DFT-HSE06 predicts that a tungsten dopant on an antimony site (W_{Sb}) in orthorhombic antimony selenide [Pnma] (Wyckoff position 4c, coordinated by 5 Se at an average distance of 2.84 Å) (remark: this charge state isn't settled) has a distance between W and its nearest neighbor Se in the -1 charge state of 2.57 Å, a W off-site displacement, q = -1 of 0.37 Å, a distance between W and its nearest neighbor Se in the -2 charge state of 2.56 Å and a W off-site displacement, q = -2 of 0.25 Å.